Calculations on an ordered substitutional alloy with Ti occupying 1/16 of the Cu sites in copper [Fm-3m, cubic] (Cu15Ti cell with Im-3m symmetry, no net charge) with RPBE yield a mean lattice constant a (of the host's cell) of 3.705 Å.